Computed values

compound & space group & theory & result \\
\hline
MnFe$_{4}$Al$_{8}$ & No. 139 & r²SCAN & density 4.54 g/cm³; cohesive energy 4.11 eV/atom; states at Fermi level 0.411 per eV per atom \\
NiMnS$_{2}$ & No. 26 & HSE & computed least direct gap 1.16 eV \\
V2SiS & P-6m2 & GGA-PBE & shear modulus 96 GPa; Young's modulus 242 GPa \\
BaThAs$_{2}$ & No. 166 & r2SCAN+rVV10 & energy of formation -1.6 eV per atom \\